First-principles data

GaSbSe in #8, at p = 1 GPa; DD-RSH-CAM; calculated E_gap 1.71 eV
CuFeBr2I2 in #1, (001)-plane biaxial strain: -1%; HSE06; calculated E_gap 2.01 eV
Mn2Ga3 in #164, (0001)-plane biaxial strain: -1.2%; LDA; calculated E_gap 0.00 eV
Re3Fe in #194; HSE06; calculated E_gap 0.00 eV
Cs2NaP in #194, constrained to the Rb2NaP lattice; LDA; calculated E_gap 0.57 eV
B3N2P in #42; HSE06+D3(BJ); calculated E_gap 1.22 eV
WMo2Pt in Amm2; HSE03; calculated E_gap 0.00 eV
Pb2CdS2Se in C2; SOGGA; calculated E_gap 0.37 eV
K2AsGeH in #11, constrained to the Rb2AsGeH lattice; vdW-DF-cx; calculated E_gap 0.32 eV
chalcopyrite silver thioaluminate in #122, (100)-plane biaxial strain: -2%; r2SCAN; calculated E_gap 2.51 eV; vs measured: unstrained AgAlS2 (chalcopyrite, I-42d): band gap = 3.13 eV
Al2SeS in P-3m1; LDA; calculated E_gap 1.06 eV
NbVO5 in #129; HSE06; calculated E_gap 3.13 eV